Calculated properties

With DFT (PBE), we obtain for Sr₂ZrRuO₆ (strontium zirconium ruthenium oxide) (No. 123) (remark: doubtful: it includes the strain energy of another functional's geometry) a formation energy of -2.63 eV per atom. With rev-vdW-DF2, we obtain for SnTiTe₄ (tin titanium telluride) (No. 164) (P = 6 GPa) a volume of 26.0 Å³ per atom.